Computed values

Ba3FeOsO7 (I4mm) by r²SCAN+U → density 7.27 g/cm3
SbAsTe4 (P21) by r²SCAN+rVV10 → density 6.08 g/cm3, energy relative to the most stable decomposition products 47 meV atom⁻¹, E_coh per atom 2.65 eV per atom, electronic density of states at the Fermi level N(EF) 0.10 per eV per atom
La5Sb3 (P6_3/mcm) by r²SCAN+rVV10 → density 6.73 g/cm3, energy relative to the most stable decomposition products 12 meV atom⁻¹, E_coh per atom 4.88 eV per atom, electronic density of states at the Fermi level N(EF) 0.81 per eV per atom
Cm2Ti2O5S2 (I4/mmm) by r²SCAN+rVV10 → density 7.26 g/cm3, energy relative to the most stable decomposition products -30 meV atom⁻¹, E_coh per atom 6.65 eV per atom
Ag2BiTeI3 (Amm2) by r²SCAN+rVV10 → density 6.40 g/cm3, energy relative to the most stable decomposition products 18 meV atom⁻¹, E_coh per atom 2.56 eV per atom
Li6LuSb3 (R-3m) by r²SCAN+rVV10 → density 5.05 g/cm3, energy relative to the most stable decomposition products 5 meV atom⁻¹, E_coh per atom 3.10 eV per atom
TiO (P-62m) by DFT-PBE → density 5.08 g/cm3, E_coh per atom 6.76 eV per atom, electronic density of states at the Fermi level N(EF) 0.12 per eV per atom [experiment: TiO (NaCl type, Fm-3m): density 4.93 g/cm³ (vacancies on both sublattices); TiO (phase not stated): cohesive energy 6.44 eV per atom]
Tb3NiAl5 (P-62m) by DFT-r2SCAN → density 6.02 g/cm3, energy relative to the most stable decomposition products 81 meV atom⁻¹, electronic density of states at the Fermi level N(EF) 0.62 per eV per atom
tungsten trioxide (P4/nmm) by DFT-r2SCAN → density 6.90 g/cm3, energy relative to the most stable decomposition products 10 meV atom⁻¹, E_coh per atom 6.43 eV per atom [experiment: WO3 (P21/c): density 7.16 g/cm³ (specific gravity), cohesive energy 2439.8 kJ/mol (atomisation enthalpy at 298 K)]
K2CuVS4 (Fddd) by DFT-r2SCAN → density 2.67 g/cm3, energy relative to the most stable decomposition products 17 meV atom⁻¹, E_coh per atom 3.94 eV per atom
Li2VS2 (P-3m1) by r²SCAN+rVV10 → density 2.82 g/cm3, energy relative to the most stable decomposition products 80 meV atom⁻¹, E_coh per atom 4.23 eV per atom
KTiTe2 (P-6m2) by DFT-r2SCAN → density 4.80 g/cm3, energy relative to the most stable decomposition products 75 meV atom⁻¹, E_coh per atom 3.50 eV per atom